Calculated properties

We ran DFT (r2SCAN) on Ni at the Σ3(112)[1-10] symmetric tilt GB in fcc Rh (taking the place of rhodium atoms, 5.65 solute atoms per square nanometre) (remark: the functionals differ on the solute's moment) and found that its magnetic moment of the Ni solute is 0.72 μB.